bare (-111) surface of monoclinic HfO2, C atom (in C9H24HfN3; bonded to 3 H and N; C-N 1.48 Å; one of 2 alike) of the adsorbed product of the step Hf(NEtMe)4 → Hf(NEtMe)3* + NEtMe*, coverage = 0.76/nm2; PBEsol ΔSCF on r²SCAN+rVV10 geometries (remark: not checked against measurements; the product may have lower forms); C 1s binding-energy shift relative to gas-phase Hf(NEtMe)4 (C bonded to 3 H and N), averaged over 4 atoms of this kind -0.07 eV
SiO2(101) (α-cristobalite, single SiOH: 4.9 nm⁻²), C atom (bonded to 3 H and C; one of 3 alike) of intact adsorbed Sc(MeCp)3, coverage = 0.61/nm2; HSE06 ΔSCF on r²SCAN+rVV10 geometries (remark: not checked against measurements; partly dissociated, with a bond stretched by over 18%); core-level C 1s binding-energy shift (relative to C bonded to 3 H and C in gaseous Sc(MeCp)3) -0.41 eV